SrAl₂Ge₂ (#164), on the lattice of SrAl2Si2; DFT (PBEsol) (remark: doubtful); Drude plasma energy (in the basal plane) 1.995 eV